First-principles data

Q: What does r²SCAN ΔSCF on r²SCAN+rVV10 geometries give for a surface Si atom (bonded to O and Ge, and to 2 F of the adsorbate; 0.4 Å below the adsorbate-free surface's top heavy atom) beside reacted F2 (split into 2 × F (on Si)) on dimerized (100) face of Si0.5Ge0.5, each dimer carrying OH on its silicon atom and H on its germanium atom, with the OH groups zigzagging from side to side along the row (surface coverage 0.82 nm⁻²) (remark: one random arrangement of the alloy; other products may be lower)?
A: The Si 2p3/2 core-level binding energy (CLBE, from the surface's pre-adsorption vacuum level, aligned to one measured peak) is 106.58 eV, the Si 2p3/2 BE shift from the substrate signal is 2.95 eV, the initial-state Si 2p3/2 chemical shift referenced to the substrate signal is 1.40 eV and the core-hole screening contribution to the Si 2p3/2 BE shift relative to the substrate signal is 1.55 eV.

Q: What does DFT-r2SCAN give for Li on In's site in wurtzite InN (P63mc)?
A: The QTAIM charge of the Li atom with the defect in the +2 charge state is 0.88 e.

Task: estimate the transition-state theory on rev-vdW-DF2//r²SCAN+rVV10 result for the reaction CCTBA → CO* + C11H10Co2O5* (dissociative adsorption) on bare Pt(111) (1.07 nm² cell) (remark: r2SCAN+rVV10 missed its lab check on barriers; its electronic state is in doubt).
Answer: log k (base 10, s⁻¹) referenced to the adsorbed state, T = 100 °C 9.3, log k (base 10, s⁻¹) referenced to the adsorbed state, T = 200 °C 10.1, log k (base 10, s⁻¹) referenced to the adsorbed state, T = 300 °C 10.6 and log k (base 10, s⁻¹) referenced to the adsorbed state, T = 400 °C 11.0

Task: estimate the HSE06 on r²SCAN geometries result for a Ga atom (bonded to 4 O; 3.71 Å from the defect) at an O vacancy holding one H (charge +1; as H on metal; the missing O was bonded to 3 Ga; nearest metals Ga at 1.8 Å, Ga at 2.1 Å, Ga at 2.9 Å, Ga at 3.1 Å and Ga at 3.7 Å) in amorphous Ga-Zn oxide (Ga:Zn = 5:1) (remark: such values missed their lab check; a learned potential made the glass; includes a lasting rearrangement of the glass).
Answer: nuclear quadrupole coupling constant C_Q of ⁷¹Ga -9.3 MHz

Q: What does r²SCAN on HSE06 geometries give for the Hf-Cu pair (Hf_Si–Cu_i) in α-quartz SiO2 (charge 0, spin 1/2, about C1 symmetry, nucleus: Hf with 4 O at 1.93 to 1.98 Å and 1 Cu at 2.61 Å, part of the defect, 2.61 Å from the atom with the most spin) (remark: hardly checked against measurements for such a metal; this charge is never the stable one; the isotropic part lacks core polarization)?
A: The A_iso(¹⁷⁷Hf) is 234 MHz and the dipolar ¹⁷⁷Hf hyperfine coupling constant T (A∥ = a_iso + 2T) is 9.52 MHz.

Task: estimate the HSE06 on r²SCAN geometries result for an H atom (neighbours Ga at 1.58 Å (which has 3 O), Zn at 2.10 Å (2 O); nearest O at 2.77 and 2.77 Å) at an O vacancy holding two H (charge 0; as two H on metals; the missing O was bonded to 1 Ga and 3 Zn; nearest metals Zn at 1.6 Å, Ga at 2.0 Å, Zn at 2.2 Å, Zn at 2.3 Å and Ga at 3.3 Å) in amorphous gallium zinc oxide with an atomic Ga:Zn ratio of 1:5 (remark: such values missed their lab check, which had only other elements; a learned potential made the glass).
Answer: ²H NMR quadrupolar coupling parameter C_Q 0.068 MHz and electric-field-gradient (EFG) asymmetry η 0.25

Q: What does optB86b-vdW on r²SCAN geometries give for Ti-site Bi (Bi_Ti) in C1 Ti1 (#225) (rich limits from the elemental reference phases or the onset of spontaneous vacancy formation, neglecting secondary compound phases) (remark: not checked against measurements)?
A: The Bi impurity formation energy in the Ti-rich limit, referenced to bulk Bi is 8.52 eV and the Bi impurity formation energy in the C-rich limit, referenced to bulk Bi is 7.66 eV.

Q: What does optB88-vdW//rev-vdW-DF2 give for NH overlayer on Ir(100) (simulation cell of 1.19 nm² in the surface plane)?
A: The E_f per adsorbate at 13.4 nm⁻² (average, referenced to NH3(g) and H2(g)) is 0.44 eV.

Q: What does ωB97M-V/SMD//B3LYP-D4 give for Ge–Ge bond rupture on OH⁻ attack in aqueous medium (germanium represented by the cluster Ge(OH)F2–GeH3) (3 additional explicit water molecules, 1 M etchant, associative mechanism) (remark: this method missed its lab check; the change with temperature is unreliable; ωB97M-V's barriers for Ge and SiGe are far above those from measured etch rates)?
A: The overall free-energy barrier ΔG‡ (80 °C, largest climb from the reactants or any earlier minimum) is 128.4 kJ/mol and the log10 of the reaction rate per bond in 1/s from the Eyring equation at 80 °C with 1 M etchant is -6.1.

Task: estimate the r²SCAN on HSE06 geometries result for Cr on Ti's site in rutile TiO2 (P42/mnm) (charge +1, spin 1/2, about C1 symmetry, nucleus: O with 1 Cr at 1.84 Å and 2 Ti at 2.01 to 2.06 Å, 1.84 Å from the atom with the most spin) (remark: in a test radical the isotropic part was over 25% off the all-electron value).
Answer: a_iso(¹⁷O) 1.72 MHz and electron–nuclear dipolar coupling constant T for ¹⁷O (A∥ = A_iso + 2T) -8.66 MHz

Task: estimate the LAK on r²SCAN geometries result for an O atom (bonded to 1 In, 2 Ga and 1 Zn; 2.45 Å from the defect) at interstitial H (charge -1; as H on metal; nearest metals Ga at 1.7 Å, In at 2.1 Å, In at 2.1 Å, In at 2.9 Å and Ga at 3.2 Å) in amorphous phase of In-Ga-Zn-O with 3:2:1 cation stoichiometry (remark: such values missed their lab check; a learned potential made the glass; usually not the lowest form at this charge).
Answer: ¹⁷O quadrupolar coupling constant C_Q 2.20 MHz

Task: estimate the DFT-HSE06 result for interstitial O near the HfO2/Ge(001) interface (1.1 Å into the Ge from interface 1, the upper (001) face of Ge against HfO2, bonded to 2 Ge at charge +2, bonded to 1 Ge + 1 Hf at charge -2) (remark: one site in one model; its rebonding leaves an atom further out short of a bond; its depth differs with its charge; this method missed its lab check).
Answer: isotropic Ge-73 hyperfine coupling constant of the atom with the largest spin density, charge state -1 -115.6 MHz

Q: What does rev-vdW-DF2 give for AlI4 adsorbed on Al-terminated D023-ZrAl3(110) (remark: some starts fell apart, so it may be short-lived)?
A: The shortest I–Al bond length between adsorbate and surface is 2.88 Å and the d_max(Al-I) within the adsorbate is 2.62 Å.

Q: What does DD-r²SCAN give for the Sc-Cu pair (Sc_Hf–Cu_i) in monoclinic HfO2 (#14) (spin-polarized, total moment 0 μB at charge state 0 and 1 μB at charge state -1, not the lowest-energy structure but a metastable one at charge state 0) (remark: one charge is never the lowest (negative U))?
A: The total mass-weighted distortion ΔQ (0/-1) is 3.11 amu^½ Å and the maximum ionic displacement between the 0 and -1 charge states is 0.19 Å.

Task: estimate the DD-PBE0 on HSE06 geometries result for Nb on Zr's site in monoclinic ZrO2 (P21/c) (charge -1, spin 1, about C1 symmetry, nucleus: O with 3 Zr at 2.13 to 2.24 Å and 1 Nb at 2.21 Å, 2.21 Å from the atom with the most spin).
Answer: a_iso(¹⁷O) 0.58 MHz, electron–nuclear dipolar coupling constant T for ¹⁷O (A∥ = A_iso + 2T) -2.27 MHz, oxygen-17 quadrupole coupling constant (QCC) -0.93 MHz and net spin within the atom's Voronoi cell 0.059 electrons

Task: estimate the LC-ωPBE-D3(BJ)/SMD//B3LYP-D4 result for the aqueous cleavage of the Si-N bond of SiF3-NHSiH3 (a cluster model of silicon nitride) by HF2⁻ with NH4⁺ (3 further explicit waters, etchant at 1 mol/L, its parts already together, associative path) (remark: this method missed its lab check; in ωB97M-V/SMD it lies below a neighboring minimum, so is no barrier from that side).
Answer: Gibbs free energy of TS3 (Si-O bond formation) relative to the separated reactants at 25 °C -6.7 kJ/mol

Q: What does r²SCAN on HSE06 geometries give for a bismuth substitutional on aluminum in alpha-aluminum oxide (charge -1, spin 1/2, about C3 symmetry, nucleus: Al with 6 O at 1.88 to 1.99 Å, 3.2 Å from the atom with the most spin)?
A: The aluminum-27 nuclear quadrupole coupling eQV_zz/h is 2.11 MHz and the net spin within the atom's Voronoi cell is 0.030 electrons.

Task: estimate the DFT-r2SCAN result for an O atom (bonded to 1 In and 3 Zn; 3.18 Å from the defect) at interstitial H (charge -1; as H on metal; nearest metals Zn at 1.7 Å, In at 1.9 Å, Zn at 2.2 Å, In at 2.5 Å and Zn at 2.9 Å) in amorphous indium zinc oxide with an atomic In:Zn ratio of 1:3 (remark: such values missed their lab check; a learned potential made the glass; usually not the lowest form at this charge).
Answer: ¹⁷O quadrupolar coupling constant C_Q 3.30 MHz and electric-field-gradient (EFG) asymmetry η 0.47

Q: What does DFT-r2SCAN give for diffusion of interstitial Mg in Rh1 Si1 (#62) (lattice parameters b < a < c)?
A: The Bader charge on Mg at the saddle point is 1.58 e, the transition-state magnesium magnetic moment is 0 μB, the defect relaxation volume in the saddle-point configuration is 19.4 Å3, the shortest Mg-Rh interatomic distance at the saddle point is 2.36 Å and the shortest Mg-Si interatomic distance at the saddle point is 2.36 Å.

Task: estimate the DD-PBE0 on HSE06 geometries result for the Ga-N pair (Ga_As–N_As) in ZB GaAs (charge 0, spin 1, about Cs symmetry, nucleus: As with 4 Ga at 2.45 to 2.52 Å, 3.91 Å from the atom with the most spin, mean of 2 alike) (remark: the ground state is unsure).
Answer: quadrupole coupling constant e²qQ/h of ⁷⁵As 27.6 MHz and net spin within the atom's Voronoi cell 0.058 electrons

Q: What does DFT-r2SCAN give for TiAl3 (I4/mmm) (D022 structure, in tension along [100], other stresses relaxed)?
A: The strain perpendicular to both the pulling direction and [010] at 1% axial extension is -0.1 %, the strain perpendicular to both the pulling direction and [010] at 2.5% axial extension is -0.2 %, the strain perpendicular to both the pulling direction and [010] at 5% axial extension is -0.4 %, the strain perpendicular to both the pulling direction and [010] at 7.5% axial extension is -0.3 %, the strain perpendicular to both the pulling direction and [010] at 10% axial extension is -0.2 % and the strain perpendicular to both the pulling direction and [010] at 12.5% axial extension is 0.5 %.

Q: What does r²SCAN+rVV10 give for a 2-atom Ti nanocluster on β-Si3N4(10-10) whose surface holds 4.5 NH2 and 4.5 NH per nm² (remark: this method missed its lab check; reactions weren't searched for, so a lower one may exist)?
A: The energy of the surface-bond-breaking configuration relative to the lowest-energy intact configuration is -2.33 eV.

Task: estimate the ωB97M-V//ωB97X-D3(BJ) result for the vapor-phase ligand metathesis of Sn(CH3)Cl3 with Al(CH3)3 giving Sn(CH3)2Cl2 and Al(CH3)2Cl.
Answer: Eckart tunneling correction factor for the highest transition state at 100 °C 1, Eckart tunneling correction factor for the highest transition state at 200 °C 1, Eckart tunneling correction factor for the highest transition state at 300 °C 1 and Eckart tunneling correction factor for the highest transition state at 400 °C 1

Q: What does DFT-r2SCAN give for Si impurity at the bcc W Σ7 (321)[-111] symmetric tilt GB (1 solute atom per 0.94 nm²) (remark: this method missed its lab check)?
A: The segregation energy at the most stable site, relative to a substitutional site in bulk W (negative = favorable segregation) is -1.31 eV.

Q: What does HSE06//r²SCAN+rVV10 give for H-passivated 4H-SiC(0001), one H on each outermost Si, after 3.1 HCl per nm² have been taken up (lateral cell area of 0.98 nm²) (remark: a rebuilt layer, which a real surface needn't reach; on the hexagonally stacked one of this polytype's two terraces; r2SCAN+rVV10 missed its lab check on level shifts)?
A: The modification-induced vacuum level shift, measured against the potential deep inside the slab is 0.13 eV.

Q: What does optB88-vdW//rev-vdW-DF2 give for the reaction Ti(CH3)(NH2)Cp2* + H* → Ti(NH2)Cp2* + CH4* on N/Ti-terminated TiN(100) (remark: the same calculation in rev-vdW-DF2 missed its lab check)?
A: The activation barrier with respect to the separately adsorbed reactants is 1.00 eV.

Q: What does binary-encounter-Bethe (BEB) theory on G0W0 levels//ωB97X-D3(BJ) give for gaseous Ga(allyl)2 (name: bis(allyl)gallium) (remark: this method missed its lab check)?
A: The maximum total ionisation cross section by electron impact is 20.1 Å².

Q: What does DD-RSH-CAM give for interstitial Au in InAlP2 (P-4m2) (remark: a lower state may be missing; a charge may not be stable; this method missed its lab check on levels)?
A: The zero-phonon transition energy for hole capture by the q = 0 defect is 1.72 eV, the reorganization energy for hole capture by the q = 0 defect is 0.53 eV, the mean energy of the phonons coupled to hole capture by a centre of charge 0 is 21 meV, the crossing-point barrier for nonradiative multiphonon hole capture by the center in charge state 0 is 0.67 eV, the peak photon energy emitted if hole capture by the 0 charge state is radiative is 1.19 eV and the free-to-bound emission linewidth at 300 K (hole capture in charge state 0) is 0.40 eV.

Q: What does DFT-PBEsol give for the SnS-type monolayer Pb2SeTe with Pb and Se in the upper half and Pb and Te in the lower half (relaxed from a polar initial structure) (remark: not checked against measurements)?
A: The absolute VBM position (referenced to the vacuum above) is -4.345 eV and the energy of the conduction band bottom with the top-side vacuum level set to zero is -3.420 eV.

Q: What does rev-vdW-DF2 give for chd* → cyclo[CH2CHCHCHCHCH]* + H* on Mo(110) at a CH2CHCHCH2 precoverage of 1.8 nm⁻² (1.12 nm² cell, chd: 1,3-cyclohexadiene) (remark: the layer has a lower arrangement that the search missed)?
A: The stretched C-H bond length in the TS geometry (bond breaking) is 1.50 Å, the magnitude of the imaginary frequency at the transition state in the rigid-slab approximation is 955 cm^-1, the total net Bader charge of the adsorbed species in the TS geometry is -1.23 e and the zero-point energy correction to the forward activation energy is -0.12 eV.

Task: estimate the rev-vdW-DF2//r²SCAN+rVV10 result for the reaction O-AlMe2* + H2O → O-AlMe(OH)* + CH4 (co-reactant's ligand exchange; following O-H* + AlMe3 → O-AlMe2* + CH4; the grafted Al is bonded to one O and one OH of the surface) on amorphous Ta2O5 surface with 4.7 OH groups per square nanometer (periodic cell with a 1.27 nm² cross section) (remark: not checked against measurements; one patch of a glass that a learned potential made).
Answer: reactant adsorption energy (negative if bound) -0.85 eV, final-state energy with the by-product desorbed, referenced to the isolated reactants -1.35 eV, E(separated products) − E(separated reactants) at the best site found -1.44 eV, E(adsorbed products before desorption) − E(separated reactants) -1.48 eV and desorption energy of the gas-phase product 0.13 eV

Q: What does DFT-HSE06 give for an Al vacancy in the interfacial region of pseudomorphic Al0.5Ga0.5N on GaN(0001) (in Al0.5Ga0.5N, 6.0 Å from interface 2 (GaN (000-1), N face, against Al0.5Ga0.5N), 4 N neighbours) (remark: one site in one model; the defect moves or rebonds away from this site; not converged with the cell's size; a broken-symmetry spin state; this method missed its lab check)?
A: The effective correlation energy U for defect charge q = +2 is -0.26 eV.